RPBE on r²SCAN+rVV10 geometries predicts that one Sc atom on substrate-free monolayer 1H-WSe2 with one vacant W site (remark: not checked against measurements; a trap on the path costs more to leave; from below, a trap on the path costs more to leave; leaving the opening costs more) has a penetration barrier from above, relative to the landing site of 0.02 eV and a crossing barrier from the lower face to the upper face, with the landed adatom as initial state of 0.02 eV.

r²SCAN+rVV10 gives bilayer MoSi2N4 in the parallel AbBcBbA BcCaCcB configuration (sites lettered from the bottom, anions in capitals) (remark: not checked against measurements) a calculated energy band gap of 1.77 eV.

rev-vdW-DF2 predicts that the reaction Ru(EtCp)* + O* → Ru(cyclo[C(CHCH3)CHCHCHCH])* + OH* on Ru(10-11) (remark: the barrier may be too low, as DFT didn't follow the whole path) has a transition-state C–H bond length for the bond being broken of 1.54 Å, a length of the forming H-O bond in the transition state of 1.10 Å, a magnitude of the imaginary vibrational wavenumber at the saddle point, slab kept rigid of 586 1/cm, a q_ads(TS), net Bader charge of -0.50 e and a ZPE correction to Ea,fwd of -0.14 eV.

ωB97X-D3(BJ) predicts that the formation of Hf(N(CH3)2)3(SiH3) and HN(CH3)2 from Hf(N(CH3)2)4 and SiH4 in the gas phase has a change in entropy from reactants to products at 298 K and 1 bar of 22.9 J/(mol K) and a ZPE contribution to the enthalpy of reaction of 13.6 kJ/mol.

HSE06 on r²SCAN geometries gives an O atom (bonded to 1 In, 1 Ga and 2 Zn at 1.88 to 2.24 Å) in amorphous phase of In-Ga-Zn-O with 5:1:3 cation stoichiometry (defect-free, quenched sample 1) (remark: such values missed their lab check; a learned potential made the glass) a ¹⁷O QCC (C_Q) of -3.25 MHz.

r²SCAN gives Si replacing Al in theta-Al2Cu (remark: not checked against measurements) a lowest principal elastic dipole moment (positive sign: defect expands the lattice) of -2.6 eV, a P2, elastic dipole tensor eigenvalue with P1 ≤ P2 ≤ P3 (positive for expansion) of -1.8 eV and a P1 (elastic dipole principal values ordered P1 ≥ P2 ≥ P3, positive for dilatation of the crystal) of 0.8 eV.

PBE0-D3(BJ) predicts that the gas-phase reaction Zn(NMe2) → Zn + NMe2 (remark: not checked against measurements) has an enthalpy of bond dissociation at 298 K of 42.5 kJ/mol and a ΔS(298 K, 1 bar) for the reaction of 114 J/(mol K).

HSE06 predicts that Br replacing O in alpha-Al2O3 [#167] (net spin 0 μB at charge +1 and 1 μB at charge 0) (remark: one charge is never the lowest (negative U); such values missed their lab check) has an E(q = +1, Req of q = 0) − E(q = +1, Req of q = +1) of 3.09 eV.

ωB97X-D3(BJ) gives an intermediate of the gas-phase protolysis PtCl2(CO)2 + CH3OH → Pt(CH3O)Cl(CO)2 + HCl (singlet, whose only reacting bonds are the old H-O and the new Pt-O) an entropy relative to the separated reactants at 298 K and 1 bar of -154.8 J/(mol K) and a Hirshfeld charge of the first reactant fragment of -0.13 e.

DD-PBE0 on HSE06 geometries gives a vacancy–Te defect pair (V_{Si}–Te_{Si}) in diamond cubic Si (charge +1, spin 1/2, about Cs symmetry) a total spin population on the Si atoms of 0.99 electrons and a total spin population on the Te atoms of 0.01 electrons.

rev-vdW-DF2//r²SCAN+rVV10 gives the reaction O-H* + HfCp2Me2 → O-Hf(C5H5)2Me* + CH4 (HfCp2Me2 = bis(cyclopentadienyl)dimethylhafnium) at a full inhibitor layer of butanethiol (bound by BuSH + OH* → C4H9S* + H2O; 3.3 per nm²), less one molecule per cell, on a-HfO2 slab with 6.7 surface OH per nm² (1.19 nm² cell) (remark: not checked against measurements; one patch of a glass that a learned potential made) a reaction energy before product desorption, relative to the separated reactants of -2.44 eV and a ΔEr for non-interacting reactants going to non-interacting products of -2.35 eV.

LDA predicts that a (110)-oriented SrTiO3/LaScO3 perovskite superlattice (1 and 1 cation planes in turn, stress-free, space group P21, pseudocubic axes a ≤ b, single domain at 0 K and fixed strain) (remark: the same calculation in r2SCAN+rVV10 missed its lab check; the cell is polar, so this may be a frozen ferroelectric's response; omits the quantum motion that keeps real SrTiO3 non-polar) has an out-of-plane εr between E = ±1 MV/cm of 52.2, an out-of-plane polarisation induced by a field of 1 MV/cm of 4.53 μC cm⁻² and a stored energy density at an out-of-plane field of 1 MV/cm of 2.26 J/cm³.

HSE06 gives a Si dangling bond backed by two C and one N near the nitrided SiO₂/4H-SiC(112̄0) interface (0.6 Å into the 4H-SiC from interface 1, total charge -1, reaction: Si-H + H in a bond of the channel → bare Si + H2) (remark: one path at one site in one model; this method missed its lab check) an energy of the initial state relative to the neutral dangling bond alone, H2 in the gas and an electron at the conduction edge of 4H-SiC of 1.18 eV and an energy of the final state relative to the neutral dangling bond alone, H2 in the gas and an electron at the conduction edge of 4H-SiC of -0.12 eV.

ωB97X-D3(BJ) gives gaseous BCl3(OH2)⁺ (doublet, cation of: aquatrichloroboron) a ZPE of 0.915 eV, a lowest harmonic vibrational frequency of 160 1/cm and a highest harmonic frequency ω_max of 3787 1/cm.

r²SCAN+rVV10 + SOC predicts that Hf_ad on free-standing ML 2H-MoS2 (remark: the same atoms are lower as another defect; such values missed their lab check) has a charge-state transition level (2+/+) referenced to the VBM of -0.10 eV, a charge-state transition level (2+/+) under the CBM of 1.83 eV, a CTL (+2/+1) w.r.t. vacuum of -6.23 eV, a charge-state transition level (+/0) referenced to the VBM of 0.83 eV, a charge-state transition level (+/0) under the CBM of 0.90 eV and a CTL (+1/0) w.r.t. vacuum of -5.29 eV.

transition-state theory on ωB97M-V//r²SCAN+rVV10 predicts that the reaction Ru(cymene)(chd·H)* + H2 → RuH(cymene)(chd·H)* + H* (with that H on an atom that held the fragment) on methylated amorphous SiO2 (a model of SiOCH), with 2.8 Si-CH3 and 1.4 OH per nm², carrying the product of O-H* + Ru(cymene)(chd) → O-Ru(cymene)(chd·H)* (1.45 nm² cell, gas at 10 Pa) (remark: not checked against measurements; a lower path may exist; one patch of a glass that a learned potential made; the slab may have a lower form; with estimated vibrations) has a log10 of the rate constant from the adsorbed state in s⁻¹ at 250 °C of 0.2.